* Fe$_{2}$Mn$_{2}$Mo$_{2}$Si$_{5}$ (Ibam): r2SCAN average volume per atom 12.3 Å^3/atom
* TaKS$_{4}$ (P1): HSE06 calculated E$_{gap}$ 2.26 eV